Calculated properties

Calculations on the (100) surface of IrB2 [Pmmn] (7.8 Å film) with MACE-MPA-0 (machine-learned potential) yield a surface energy of 1.9 J m-2.